Formula & Case & Theory & Remark & Result \\
\hline
gaseous Mn(allyl)⁺ & cation of: (allyl)manganese & ωB97M-V//ωB97X-D3(BJ) & - & spin multiplicity of the ground state 6 \\
gaseous RhS⁺ & cation of: rhodium monosulfide & ωB97M-V//ωB97X-D3(BJ) & - & spin multiplicity of the ground state 5 \\
gaseous CrCl3 & - & ωB97M-V//PBE0-D3(BJ) & - & ground-state spin multiplicity 4 \\
gaseous Ni(OH)(Me-amd)⁺ & cation of: (N,N'-dimethylacetamidinato)(hydroxo)nickel & ωB97M-V//ωB97X-D3(BJ) & a ground state's spin is unsure & spin multiplicity of the ground state 4 \\
gaseous Hf(EtCp)(NMe2)2⁺ & rearranged, cation of: bis(dimethylamido)(ethylcyclopentadienyl)hafnium & ωB97M-V//ωB97X-D3(BJ) & - & spin multiplicity of the ground state 1 \\
gaseous Sn(SiH3)⁺ & cation of: (silyl)tin & ωB97M-V//ωB97X-D3(BJ) & - & spin multiplicity of the ground state 1 \\
gaseous Co(allyl)(CO)3 & - & ωB97M-V//PBE0-D3(BJ) & - & ground-state spin multiplicity 1 \\
gaseous Ru(CO)4(N2)⁺ & cation of: tetracarbonyl(dinitrogen)ruthenium & ωB97M-V//ωB97X-D3(BJ) & - & spin multiplicity of the ground state 2 \\
gaseous Mo(NtBu)(NMe2)⁻ & anion of: (tert-butylimido)(dimethylamido)molybdenum & ωB97M-V//ωB97X-D3(BJ) & - & spin multiplicity of the ground state 3 \\
gaseous Ni(iPr-amd)⁺ & cation of: (N,N'-diisopropylacetamidinato)nickel & ωB97M-V//ωB97X-D3(BJ) & - & spin multiplicity of the ground state 3 \\
gaseous Nb(NEt2)2 & name: bis(diethylamido)niobium & ωB97M-V//ωB97X-D3(BJ) & - & spin multiplicity of the ground state 4 \\
gaseous Nb(OMe)3 & name: trimethoxoniobium & ωB97M-V//ωB97X-D3(BJ) & - & spin multiplicity of the ground state 1 \\
gaseous Zr(NMe2)2⁻ & anion of: bis(dimethylamido)zirconium & ωB97M-V//ωB97X-D3(BJ) & - & spin multiplicity of the ground state 2 \\
gaseous NbH & name: niobium monohydride & ωB97M-V//ωB97X-D3(BJ) & - & spin multiplicity of the ground state 5 \\
gaseous WClBr⁻ & anion of: bromochlorotungsten & ωB97M-V//ωB97X-D3(BJ) & a ground state's spin is unsure; the ion may have a lower form & spin multiplicity of the ground state 6 \\
gaseous MnI2⁺ & cation of: manganese diiodide & ωB97M-V//ωB97X-D3(BJ) & spin-contaminated & spin multiplicity of the ground state 5 \\